Simulation summary

Within HSE06, MgTaIrZn (F-43m, cubic) is found to have a computed least direct gap of 1.27 eV, a computed band gap with spin-orbit coupling of 0.36 eV and a computed least direct gap with spin-orbit coupling of 1.37 eV.

Within HSE06, Na₃Ce₂PuTe₆ (C2/m, monoclinic) is found to have a computed least direct gap of 2.14 eV.

KNa₃Ag₂Sb₂ (Pm, monoclinic) was studied in r²SCAN+rVV10, where its computed least direct gap equals 1.24 eV and its computed band gap with spin-orbit coupling equals 0.87 eV.

Within GW (G0W0 from r²SCAN), MgAl2Se4 (R-3m) is found to have a computed least direct gap of 2.87 eV, a quasiparticle weight at valence top of 0.79, a quasiparticle weight at conduction bottom of 0.81, a computed band gap with spin-orbit coupling of 2.74 eV and a computed least direct gap with spin-orbit coupling of 2.74 eV.

Sr2CePaN4 (P2/m) was studied in HSE06, where its computed least direct gap equals 0.31 eV.

Within GW (G0W0 from r²SCAN), CuPt-ordered InGaP2 (R3m) is found to have a computed least direct gap of 1.59 eV, a quasiparticle weight at valence top of 0.77, a quasiparticle weight at conduction bottom of 0.79, a computed band gap with spin-orbit coupling of 1.56 eV and a computed least direct gap with spin-orbit coupling of 1.56 eV. Experiment gives it a band gap of 1.85 eV (CuPt-ordered, 298 K, ordered alloy, smallest gap observed).

Cu₂CdI₃Br (Cm, monoclinic) was studied in HSE06, where its computed least direct gap equals 2.39 eV, its computed band gap with spin-orbit coupling equals 2.21 eV and its computed least direct gap with spin-orbit coupling equals 2.21 eV.

Within HSE06, Fr₂KTlBr₆ (Fm-3m, cubic) is found to have a computed least direct gap of 2.58 eV, a computed band gap with spin-orbit coupling of 2.48 eV and a computed least direct gap with spin-orbit coupling of 2.48 eV.